Computed values

With r2SCAN meta-GGA, we obtain for rhombohedral CePtAl4Ge2 (R-3m) an E_f of -0.75 eV atom⁻¹.
With r2SCAN+rVV10, we obtain for orthorhombic Na2CdSe2 (Pnma) an E_f of -1.07 eV atom⁻¹.
With r2SCAN+rVV10, we obtain for monoclinic K2H2S3O11 (C2) an E_f of -1.58 eV atom⁻¹.
Calculations on Sc2BC2 (I4/mmm) with r2SCAN meta-GGA yield an E_f of -0.69 eV atom⁻¹.
Calculations on Sr3In (Fm-3m) with r2SCAN meta-GGA yield an E_f of -0.19 eV atom⁻¹.
With r2SCAN meta-GGA, we obtain for rhombohedral strontium gallium tantalate (Sr2GaTaO6) (R-3) an E_f of -3.05 eV atom⁻¹.
With DFT (PBE), we obtain for trigonal Pb2IF3 (P-3m1) an E_f of -1.87 eV atom⁻¹.
With r2SCAN+rVV10, we obtain for cubic Cs2SnGeI6 (Fm-3m) an E_f of -0.98 eV atom⁻¹.